Relaxed structures from a DFT study of these cases:
- an O vacancy with added 2 H near the interface of monoclinic HfO2(001) on amorphous SiO2
- an O vacancy near the interface of monoclinic HfO2(001) on amorphous SiO2

They can include metastable forms and reference structures, such as a clean host or a free molecule. Learned potentials proposed many of the starting structures, and made any amorphous part.

A periodic cell (H2Hf50O177Si39), relaxed in HSE06:
268
Lattice="11.4649 0 0 0.1224 11.5557 0 0 0 26.6217" pbc="T T T"
O 10.496 1.844 0.103
O 0.524 4.094 0.052
O 2.876 8.66 0.086
O 7.941 8.852 0.106
O 3.454 11.339 0.098
O 1.182 6.748 0.217
O 6.149 4.169 0.308
O 2.777 2.313 0.511
O 9.634 5.309 0.53
O 0.587 9.319 0.511
O 7.456 0.282 0.605
O 5.456 7.041 0.748
Hf 5.691 11.425 0.669
Hf 3.548 6.801 0.942
Hf 9.997 9.03 0.974
Hf 0.78 2.248 1.221
Hf 7.749 4.506 1.248
Hf 9.121 0.807 1.402
Hf 4.718 3.211 1.389
Hf 0.124 5.601 1.586
Hf 2.403 10.113 1.552
Hf 6.816 8.014 1.677
O 1.19 0.33 1.777
O 8.307 2.704 1.812
O 3.61 4.924 1.758
O 5.853 9.758 1.891
O 10.626 7.37 2.008
O 5.461 1.465 2.355
O 10.121 10.708 2.394
O 0.902 3.792 2.541
O 7.737 6.186 2.462
O 3.278 8.372 2.561
O 10.815 1.762 2.735
O 8.612 8.684 2.723
O 6.298 4.037 2.824
O 1.664 6.285 2.829
O 3.844 10.974 2.797
O 3.539 2.873 3.224
O 10.319 5.133 3.23
O 8.13 0.57 3.273
O 1.239 9.754 3.268
O 5.877 7.6 3.483
Hf 0.209 0.018 3.65
Hf 7.141 2.307 3.681
Hf 2.615 4.639 3.696
Hf 9.49 6.985 3.713
Hf 4.83 9.368 3.749
Hf 3.965 1.075 4.028
Hf 1.76 7.95 4.129
Hf 8.658 10.318 4.098
Hf 10.851 3.369 4.154
Hf 6.313 5.712 4.174
O 1.929 0.813 4.405
O 8.849 3.048 4.511
O 4.317 5.411 4.476
O 6.649 10.033 4.476
O 11.218 7.576 4.572
O 5.854 1.345 5.024
O 10.534 10.576 5.04
O 1.296 3.659 5.097
O 8.213 5.952 5.117
O 3.632 8.277 5.148
O 11.146 1.486 5.332
O 6.604 3.81 5.38
O 2.061 6.097 5.414
O 8.95 8.405 5.382
O 4.383 10.741 5.366
O 3.587 2.071 5.894
O 1.358 8.986 5.922
O 8.269 11.325 5.914
O 10.489 4.401 5.954
O 5.953 6.627 6.043
Hf 1.586 1.758 6.278
Hf 8.478 4.069 6.348
Hf 10.849 8.637 6.349
Hf 6.282 10.97 6.31
Hf 3.923 6.386 6.37
Hf 9.893 0.438 6.704
Hf 5.311 2.791 6.693
Hf 3.103 9.675 6.745
Hf 0.763 5.084 6.789
Hf 7.696 7.369 6.795
O 2.126 11.463 7.026
O 8.954 2.247 7.139
O 4.363 4.569 7.134
O 6.725 9.145 7.144
O 11.305 6.878 7.25
O 6.187 1.086 7.637
O 10.859 10.299 7.635
O 1.641 3.373 7.704
O 3.995 7.987 7.743
O 8.557 5.672 7.771
O 0.086 1.305 7.939
O 7.015 3.639 7.989
O 2.435 5.933 8.033
O 4.803 10.53 7.968
O 9.334 8.208 8.058
O 8.792 0.079 8.504
O 4.271 2.482 8.509
O 1.993 9.328 8.503
O 11.139 4.712 8.612
O 6.661 7.051 8.688
Hf 7.882 1.866 8.903
Hf 1.068 11.134 8.863
Hf 3.307 4.243 8.971
Hf 5.668 8.795 8.981
Hf 10.216 6.519 9.083
Hf 4.662 0.672 9.238
Hf 0.147 2.901 9.367
Hf 7.101 5.206 9.431
Hf 2.457 7.579 9.436
Hf 9.351 9.858 9.372
O 2.677 0.333 9.607
O 5.102 4.917 9.847
O 7.323 9.603 9.807
O 9.62 2.427 9.864
O 0.519 7.075 9.938
O 6.529 0.81 10.241
O 11.239 10.139 10.177
O 2.005 3.193 10.289
O 4.357 7.736 10.316
H 4.795 10.323 10.312
O 8.951 5.35 10.395
O 0.455 0.995 10.549
O 7.314 3.275 10.523
O 2.84 5.591 10.642
O 9.7 7.879 10.748
O 4.3 1.652 11.036
O 2.121 8.783 11.123
O 8.985 10.962 11.134
O 11.239 3.865 11.245
Hf 2.324 1.194 11.52
O 6.72 6.189 11.53
H 5.802 8.947 11.467
Hf 9.206 3.603 11.576
Hf 4.725 5.907 11.624
Hf 0.136 8.212 11.727
Hf 6.122 2.149 11.788
Hf 7.146 10.324 11.781
Hf 10.771 11.518 11.831
Hf 3.943 9.396 11.868
Hf 1.544 4.575 12.013
O 3.066 11.097 12.224
O 5.037 3.877 12.456
Hf 8.461 6.987 12.459
O 1.473 6.816 12.59
O 7.915 8.84 12.664
O 11.063 9.818 12.692
O 9.654 1.634 12.808
O 2.55 2.891 12.824
O 7.22 0.646 12.901
O 7.622 3.046 13.02
O 4.019 7.637 12.976
O 9.367 4.92 13.087
O 5.431 10.569 13.062
O 0.728 0.617 13.155
O 10.516 7.03 13.223
O 3.298 5.328 13.287
Si 3.994 3.18 13.519
O 4.792 1.651 13.563
Si 8.262 1.692 13.646
Si 2.732 6.827 13.596
O 0.485 4.717 13.662
Si 10.609 5.525 13.959
Si 5.013 0.12 14.217
O 1.63 9.792 14.264
O 8.073 6.812 14.424
Si 0.82 11.232 14.461
O 10.772 10.95 15.028
O 3.875 11.157 15.03
O 3.909 3.504 15.056
O 2.344 7.378 15.067
O 8.2 1.68 15.269
O 6.108 0.279 15.382
Si 1.668 8.779 15.539
O 10.423 5.315 15.557
O 9.016 9 15.594
O 1.451 0.352 15.752
Si 8.244 7.577 15.813
O 0.135 8.632 16.001
Si 10.382 9.718 16.019
Si 6.89 1.397 16.232
Si 2.893 11.136 16.295
O 6.015 2.757 16.446
O 6.79 7.829 16.445
Si 4.615 3.589 16.49
O 2.541 9.582 16.654
O 4.773 5.166 16.773
O 9.023 6.791 17.024
Si 10.267 5.77 17.097
O 3.545 2.975 17.52
O 10.247 10.309 17.499
O 3.402 0.334 17.561
O 0.159 6.505 17.581
O 7.209 0.775 17.686
O 4.586 7.708 17.672
Si 6.097 8.311 17.801
Si 4.212 6.148 17.937
O 6.335 9.897 17.872
O 2.636 5.988 18.143
O 10.045 4.607 18.244
Si 3.085 1.7 18.376
O 1.514 1.732 18.712
Si 7.048 11.083 18.708
Si 1.208 6.339 18.788
Si 10.081 10.584 19.065
O 6.664 7.701 19.205
O 5 5.654 19.255
O 10.767 0.37 19.431
O 8.486 10.7 19.364
O 1.319 7.697 19.633
O 3.989 1.721 19.695
Si 10.731 4.35 19.72
O 0.673 5.154 19.746
Si 0.406 1.456 19.863
O 10.76 9.387 19.923
O 5.971 11.39 19.867
O 11.036 2.812 20.056
Si 6.154 6.432 20.061
O 7.395 5.455 20.331
Si 0.733 8.905 20.499
O 1.841 10.097 20.457
Si 4.836 0.78 20.685
O 9.805 4.857 20.948
O 1.209 0.971 21.203
O 5.843 1.716 21.518
O 5.467 6.824 21.484
O 3.825 11.526 21.549
Si 8.336 5.012 21.565
Si 2.223 11.211 21.584
O 5.229 4.199 21.988
O 0.549 8.471 22.052
O 7.752 3.595 22.155
Si 6.251 3.004 22.376
Si 5.035 5.703 22.565
O 8.298 6.191 22.699
O 1.74 10.585 23.021
O 3.541 5.831 23.1
Si 0.754 9.325 23.407
O 6.055 2.482 23.905
O 5.999 5.842 23.855
O 10.788 9.822 23.946
Si 7.392 6.612 23.992
O 10.136 0.705 24.33
O 7.117 8.175 24.253
O 11.24 2.988 24.417
O 1.7 4.691 24.36
O 8.289 10.411 24.487
O 3.527 1.438 24.589
Si 3.211 5.184 24.556
O 1.331 8.4 24.597
O 10.701 5.501 24.761
Si 9.814 10.769 24.796
Si 4.801 2.441 24.898
O 4.131 3.897 24.926
Si 0.327 4.364 25.065
Si 11.096 1.616 25.207
O 8.141 6.036 25.312
Si 7.279 9.421 25.29
O 1.13 1.081 25.676
O 3.445 6.228 25.705
O 5.951 10.21 25.71
Si 9.681 6.219 25.78
Si 2.765 1.106 25.983
O 10.142 7.723 26.013
Si 1.378 8.225 26.195
O 5.203 1.844 26.369
O 9.974 10.768 26.413

A periodic cell (H2Hf50O177Si39, charge -1, net moment 1 μB), relaxed in HSE06:
268
Lattice="11.4649 0 0 0.1224 11.5557 0 0 0 26.6217" pbc="T T T"
O 10.502 1.842 0.11
O 0.522 4.098 0.061
O 2.872 8.663 0.092
O 7.938 8.849 0.109
O 3.46 11.344 0.1
O 1.176 6.751 0.216
O 6.16 4.176 0.313
O 2.775 2.319 0.509
O 9.629 5.315 0.526
O 0.584 9.324 0.517
O 7.459 0.28 0.611
Hf 5.693 11.429 0.692
O 5.446 7.05 0.756
Hf 3.54 6.805 0.963
Hf 9.994 9.033 0.986
Hf 0.782 2.252 1.234
Hf 7.756 4.507 1.264
Hf 9.121 0.809 1.416
Hf 4.729 3.216 1.401
Hf 0.123 5.606 1.599
Hf 2.407 10.117 1.563
Hf 6.813 8.013 1.69
O 1.198 0.336 1.778
O 8.314 2.704 1.815
O 3.618 4.924 1.76
O 5.859 9.761 1.898
O 10.621 7.371 2.009
O 5.465 1.462 2.354
O 10.122 10.708 2.394
O 0.903 3.795 2.548
O 7.736 6.189 2.469
O 3.282 8.375 2.566
O 10.818 1.762 2.739
O 8.611 8.686 2.726
O 6.299 4.033 2.83
O 1.676 6.287 2.822
O 3.851 10.975 2.8
O 3.542 2.874 3.221
O 10.318 5.137 3.229
O 8.136 0.574 3.281
O 1.241 9.757 3.264
O 5.878 7.602 3.491
Hf 0.214 0.022 3.661
Hf 7.147 2.312 3.701
Hf 2.619 4.64 3.708
Hf 9.486 6.991 3.73
Hf 4.835 9.373 3.767
Hf 3.971 1.077 4.04
Hf 1.766 7.954 4.141
Hf 8.657 10.319 4.114
Hf 10.854 3.375 4.169
Hf 6.314 5.712 4.193
O 1.934 0.81 4.407
O 8.853 3.058 4.511
O 4.319 5.406 4.483
O 6.651 10.038 4.479
O 11.221 7.577 4.568
O 5.856 1.356 5.024
O 10.539 10.586 5.037
O 1.304 3.665 5.101
O 8.215 5.959 5.122
O 3.638 8.281 5.154
O 11.155 1.494 5.332
O 6.611 3.814 5.387
O 2.066 6.102 5.413
O 8.953 8.412 5.384
O 4.389 10.748 5.374
O 3.59 2.081 5.887
O 1.359 8.999 5.905
O 8.273 11.322 5.923
O 10.495 4.41 5.954
O 5.951 6.621 6.05
Hf 1.593 1.758 6.29
Hf 6.285 10.952 6.341
Hf 8.48 4.087 6.362
Hf 3.923 6.381 6.392
Hf 10.853 8.636 6.356
Hf 9.897 0.447 6.71
Hf 5.315 2.785 6.711
Hf 0.773 5.085 6.803
Hf 7.675 7.389 6.832
Hf 3.108 9.675 6.764
O 2.136 11.47 7.03
O 8.972 2.264 7.128
O 4.376 4.567 7.147
O 6.701 9.143 7.144
O 11.311 6.875 7.241
O 6.198 1.078 7.637
O 10.858 10.302 7.629
O 1.643 3.367 7.706
O 3.991 7.988 7.75
O 8.559 5.676 7.78
O 0.095 1.303 7.939
O 7.02 3.64 7.994
O 2.446 5.922 8.035
O 9.346 8.209 8.046
O 4.786 10.531 7.991
O 8.819 0.104 8.503
O 4.259 2.46 8.499
O 1.947 9.313 8.466
O 11.146 4.709 8.613
O 6.65 7.046 8.704
Hf 7.906 1.893 8.907
Hf 1.078 11.124 8.867
Hf 3.314 4.222 8.991
Hf 10.224 6.521 9.084
Hf 5.604 8.792 9.08
Hf 4.694 0.655 9.256
Hf 0.156 2.895 9.375
Hf 2.487 7.592 9.441
Hf 9.355 9.863 9.359
Hf 7.09 5.218 9.46
O 2.698 0.286 9.624
O 7.349 9.625 9.73
O 9.637 2.434 9.872
O 5.111 4.816 9.88
O 0.522 7.078 9.923
O 6.585 0.874 10.223
O 11.245 10.131 10.18
O 2.008 3.147 10.293
O 4.377 7.47 10.294
O 8.968 5.364 10.405
O 0.458 0.978 10.542
O 7.349 3.296 10.54
H 5.123 10.617 10.531
O 2.809 5.52 10.652
O 9.697 7.889 10.728
O 4.313 1.663 11.042
O 2.106 8.789 11.098
O 8.976 10.96 11.125
H 5.787 8.896 11.228
O 11.252 3.86 11.256
Hf 2.329 1.182 11.512
O 6.725 6.15 11.526
Hf 9.218 3.616 11.588
Hf 4.707 5.888 11.629
Hf 0.135 8.22 11.703
Hf 3.944 9.432 11.734
Hf 7.082 10.365 11.666
Hf 6.133 2.175 11.783
Hf 10.761 11.509 11.823
Hf 1.557 4.555 12.039
O 3.071 11.105 12.248
Hf 8.445 7.014 12.421
O 5.031 3.836 12.514
O 1.46 6.837 12.576
O 7.822 8.832 12.552
O 11.049 9.817 12.696
O 9.647 1.621 12.807
O 2.548 2.863 12.844
O 7.202 0.648 12.876
O 4.024 7.667 12.914
O 7.625 3.046 13.036
O 0.712 0.634 13.148
O 9.362 4.919 13.102
O 5.459 10.485 13.068
O 10.5 7.043 13.201
O 3.288 5.363 13.286
Si 4.001 3.085 13.535
O 4.785 1.578 13.579
Si 8.251 1.676 13.633
Si 2.743 6.875 13.552
O 0.481 4.74 13.677
Si 10.603 5.55 13.949
Si 5.025 0.033 14.205
O 1.614 9.823 14.267
O 8.077 6.855 14.405
Si 0.823 11.264 14.458
O 2.355 7.412 15.036
O 10.782 10.982 15.05
O 3.881 3.464 15.06
O 3.902 11.078 15.052
O 8.19 1.654 15.261
O 6.119 0.225 15.374
Si 1.648 8.789 15.516
O 10.419 5.351 15.555
O 8.992 9.047 15.595
O 1.485 0.389 15.73
Si 8.237 7.61 15.794
O 0.107 8.618 15.959
Si 10.38 9.731 16.007
Si 6.879 1.36 16.214
Si 2.892 11.122 16.287
O 5.994 2.716 16.437
O 6.78 7.839 16.434
Si 4.602 3.559 16.481
O 2.482 9.586 16.669
O 4.766 5.138 16.767
O 9.019 6.833 17.017
Si 10.257 5.806 17.088
O 3.535 2.964 17.529
O 10.274 10.296 17.504
O 3.402 0.316 17.559
O 0.146 6.536 17.594
O 7.202 0.756 17.68
O 4.575 7.687 17.657
Si 6.08 8.301 17.79
Si 4.201 6.127 17.92
O 6.304 9.888 17.886
O 2.623 5.977 18.134
O 10.033 4.635 18.233
Si 3.077 1.68 18.37
O 1.504 1.709 18.706
Si 7.039 11.071 18.705
Si 1.204 6.346 18.786
Si 10.08 10.571 19.063
O 4.982 5.64 19.247
O 6.648 7.686 19.193
O 10.748 0.365 19.448
O 8.481 10.676 19.351
O 1.333 7.696 19.645
O 3.977 1.707 19.694
Si 10.72 4.358 19.703
O 0.662 5.16 19.742
Si 0.394 1.453 19.858
O 10.76 9.379 19.93
O 5.978 11.39 19.879
O 11.028 2.816 20.028
Si 6.136 6.421 20.051
O 7.378 5.445 20.323
Si 0.737 8.904 20.504
O 1.836 10.104 20.459
Si 4.832 0.778 20.686
O 9.792 4.853 20.936
O 1.2 0.979 21.203
O 5.832 1.723 21.518
O 5.45 6.82 21.473
Si 8.324 5.015 21.557
Si 2.216 11.219 21.586
O 3.82 11.528 21.555
O 5.219 4.202 21.994
O 0.556 8.472 22.058
O 7.743 3.6 22.156
Si 6.242 3.007 22.38
Si 5.027 5.708 22.568
O 8.29 6.203 22.68
O 1.733 10.594 23.022
O 3.537 5.839 23.111
Si 0.75 9.331 23.413
O 6.002 5.854 23.847
O 6.055 2.482 23.907
O 10.78 9.827 23.938
Si 7.395 6.625 23.983
O 7.114 8.186 24.249
O 10.136 0.707 24.335
O 11.24 2.989 24.427
O 1.704 4.685 24.369
O 8.286 10.416 24.491
O 3.53 1.446 24.595
Si 3.212 5.189 24.569
O 1.328 8.411 24.604
O 10.708 5.506 24.762
Si 9.811 10.771 24.801
Si 4.804 2.446 24.908
O 4.141 3.905 24.923
Si 0.329 4.365 25.076
Si 11.099 1.615 25.216
O 8.151 6.044 25.292
Si 7.276 9.428 25.299
O 1.134 1.074 25.669
O 3.442 6.232 25.717
O 5.95 10.217 25.717
Si 9.685 6.227 25.779
Si 2.766 1.109 25.989
O 10.143 7.732 26.009
Si 1.374 8.23 26.204
O 5.209 1.852 26.375
O 9.976 10.767 26.413

A periodic cell (H2Hf50O177Si39, charge -1, net moment 1 μB), relaxed in HSE06:
268
Lattice="11.4649 0 0 0.1224 11.5557 0 0 0 26.6217" pbc="T T T"
O 10.498 1.844 0.108
O 0.521 4.098 0.059
O 2.871 8.664 0.088
O 7.937 8.85 0.107
O 3.456 11.344 0.093
O 1.174 6.751 0.215
O 6.16 4.177 0.313
O 2.774 2.32 0.51
O 9.629 5.316 0.524
O 0.583 9.325 0.514
O 7.455 0.28 0.612
Hf 5.688 11.429 0.693
O 5.446 7.05 0.753
Hf 3.54 6.806 0.96
Hf 9.993 9.034 0.984
Hf 0.78 2.253 1.232
Hf 7.756 4.508 1.263
Hf 9.118 0.809 1.415
Hf 4.729 3.218 1.402
Hf 0.123 5.607 1.598
Hf 2.404 10.119 1.558
Hf 6.815 8.011 1.687
O 1.194 0.336 1.774
O 8.312 2.705 1.815
O 3.618 4.926 1.759
O 5.86 9.758 1.894
O 10.621 7.372 2.007
O 5.466 1.464 2.355
O 10.122 10.709 2.392
O 0.904 3.796 2.547
O 7.737 6.189 2.467
O 3.281 8.377 2.562
O 10.817 1.764 2.737
O 8.611 8.686 2.724
O 6.3 4.035 2.83
O 1.675 6.288 2.821
O 3.855 10.981 2.783
O 3.546 2.878 3.225
O 10.318 5.138 3.228
O 8.136 0.575 3.28
O 1.244 9.759 3.263
O 5.877 7.601 3.489
Hf 0.213 0.024 3.658
Hf 7.148 2.313 3.701
Hf 2.62 4.642 3.708
Hf 9.485 6.992 3.729
Hf 4.834 9.374 3.758
Hf 3.97 1.076 4.038
Hf 1.765 7.955 4.138
Hf 8.658 10.319 4.112
Hf 10.855 3.376 4.168
Hf 6.313 5.713 4.194
O 1.934 0.817 4.399
O 8.854 3.06 4.51
O 4.319 5.41 4.484
O 6.651 10.037 4.473
O 11.22 7.577 4.566
O 5.857 1.353 5.025
O 10.54 10.586 5.035
O 1.306 3.666 5.101
O 8.214 5.961 5.121
O 3.638 8.281 5.152
O 11.155 1.496 5.328
O 6.61 3.813 5.386
O 2.066 6.104 5.414
O 8.952 8.414 5.381
O 4.381 10.75 5.35
O 3.593 2.073 5.894
O 1.358 8.997 5.902
O 8.274 11.324 5.919
O 10.497 4.411 5.953
O 5.95 6.622 6.053
Hf 1.593 1.76 6.287
Hf 6.28 10.964 6.325
Hf 8.48 4.091 6.361
Hf 3.923 6.385 6.394
Hf 10.851 8.637 6.354
Hf 9.896 0.45 6.707
Hf 5.318 2.787 6.714
Hf 0.774 5.087 6.803
Hf 7.674 7.394 6.835
Hf 3.105 9.678 6.754
O 2.123 11.465 7.015
O 8.969 2.266 7.128
O 4.369 4.565 7.144
O 6.702 9.151 7.141
O 11.315 6.875 7.239
O 6.21 1.085 7.639
O 10.858 10.306 7.626
O 1.649 3.368 7.707
O 8.562 5.68 7.777
O 3.987 7.997 7.752
O 0.093 1.308 7.934
O 4.796 10.562 7.931
O 7.021 3.647 7.991
O 2.448 5.928 8.039
O 9.354 8.211 8.041
O 8.821 0.108 8.5
O 4.283 2.463 8.516
O 1.943 9.314 8.465
O 11.148 4.71 8.611
O 6.66 7.058 8.708
Hf 7.9 1.891 8.903
Hf 1.073 11.128 8.86
Hf 3.313 4.223 8.99
Hf 10.224 6.522 9.081
Hf 5.603 8.825 9.063
Hf 4.69 0.64 9.255
Hf 0.152 2.897 9.374
Hf 2.485 7.599 9.448
Hf 9.363 9.866 9.355
Hf 7.089 5.227 9.455
O 2.682 0.336 9.594
O 7.372 9.613 9.72
O 9.633 2.441 9.865
O 5.107 4.831 9.874
O 0.526 7.074 9.922
H 4.054 9.76 9.899
O 6.58 0.847 10.232
O 11.254 10.132 10.182
O 2.007 3.152 10.296
O 4.381 7.498 10.317
O 8.964 5.362 10.4
O 0.45 0.986 10.542
O 7.338 3.287 10.535
O 2.81 5.526 10.651
O 9.702 7.886 10.727
O 4.312 1.645 11.045
O 2.096 8.768 11.119
O 8.987 10.967 11.118
H 5.746 9.014 11.162
O 11.248 3.863 11.254
Hf 2.322 1.195 11.501
O 6.721 6.144 11.525
Hf 9.213 3.617 11.583
Hf 4.706 5.89 11.624
Hf 7.081 10.391 11.64
Hf 0.132 8.211 11.71
Hf 6.13 2.171 11.784
Hf 3.936 9.43 11.771
Hf 10.765 11.505 11.825
Hf 1.551 4.56 12.04
O 3.057 11.101 12.223
Hf 8.437 7.02 12.416
O 5.028 3.832 12.504
O 7.779 8.817 12.523
O 1.457 6.82 12.585
O 11.048 9.811 12.7
O 9.647 1.62 12.807
O 2.545 2.864 12.841
O 7.2 0.65 12.88
O 4.016 7.669 12.939
O 7.622 3.046 13.033
O 0.719 0.631 13.147
O 9.359 4.912 13.101
O 5.446 10.495 13.059
O 10.497 7.038 13.203
O 3.292 5.356 13.288
Si 3.998 3.091 13.533
O 4.78 1.582 13.583
Si 8.252 1.678 13.633
Si 2.738 6.862 13.563
O 0.475 4.731 13.679
Si 10.597 5.544 13.949
Si 5.028 0.039 14.206
O 1.62 9.815 14.266
O 8.077 6.859 14.403
Si 0.827 11.259 14.455
O 2.345 7.4 15.046
O 10.786 10.982 15.048
O 3.905 11.072 15.049
O 3.883 3.47 15.058
O 8.19 1.658 15.261
O 6.121 0.226 15.375
Si 1.647 8.784 15.52
O 10.414 5.348 15.555
O 8.99 9.051 15.59
O 1.49 0.383 15.727
Si 8.236 7.614 15.791
O 0.105 8.62 15.961
Si 10.378 9.734 16.005
Si 6.881 1.362 16.214
Si 2.896 11.116 16.285
O 5.993 2.716 16.438
O 6.78 7.843 16.433
Si 4.6 3.559 16.481
O 2.484 9.582 16.669
O 4.766 5.136 16.771
O 9.02 6.838 17.015
Si 10.255 5.808 17.087
O 3.531 2.96 17.523
O 10.269 10.3 17.502
O 3.405 0.313 17.558
O 0.145 6.535 17.592
O 7.203 0.756 17.68
O 4.574 7.687 17.656
Si 6.08 8.302 17.789
Si 4.2 6.128 17.922
O 6.301 9.889 17.886
O 2.622 5.977 18.133
O 10.028 4.639 18.233
Si 3.075 1.677 18.367
O 1.502 1.703 18.702
Si 7.037 11.071 18.705
Si 1.202 6.346 18.785
Si 10.077 10.571 19.062
O 6.647 7.687 19.192
O 4.98 5.643 19.25
O 10.744 0.365 19.448
O 8.478 10.674 19.351
O 1.332 7.696 19.643
O 3.975 1.707 19.691
Si 10.718 4.359 19.702
O 0.66 5.16 19.74
Si 0.392 1.452 19.855
O 10.758 9.378 19.926
O 5.976 11.392 19.878
O 11.027 2.816 20.022
Si 6.135 6.423 20.052
O 7.377 5.447 20.322
Si 0.734 8.904 20.501
O 1.833 10.105 20.457
Si 4.83 0.78 20.685
O 9.791 4.852 20.936
O 1.197 0.979 21.2
O 5.828 1.725 21.517
O 5.452 6.823 21.474
Si 8.323 5.015 21.556
Si 2.213 11.219 21.584
O 3.817 11.529 21.552
O 5.218 4.204 21.994
O 0.552 8.473 22.055
O 7.741 3.6 22.154
Si 6.24 3.008 22.38
Si 5.027 5.71 22.569
O 8.288 6.204 22.679
O 1.73 10.595 23.02
O 3.536 5.841 23.11
Si 0.747 9.332 23.411
O 6.001 5.856 23.847
O 6.054 2.482 23.906
O 10.778 9.828 23.936
Si 7.394 6.627 23.983
O 7.113 8.188 24.248
O 10.135 0.709 24.333
O 11.234 2.993 24.424
O 1.705 4.682 24.367
O 8.283 10.418 24.49
O 3.528 1.45 24.592
Si 3.211 5.19 24.568
O 1.326 8.412 24.601
O 10.709 5.509 24.761
Si 9.809 10.773 24.8
Si 4.803 2.448 24.908
O 4.143 3.909 24.922
Si 0.327 4.367 25.074
Si 11.095 1.618 25.214
O 8.151 6.046 25.29
Si 7.274 9.429 25.299
O 1.132 1.08 25.667
O 3.439 6.234 25.715
O 5.948 10.218 25.717
Si 9.685 6.229 25.778
Si 2.763 1.113 25.986
O 10.143 7.734 26.008
Si 1.373 8.231 26.202
O 5.207 1.853 26.375
O 9.973 10.768 26.412
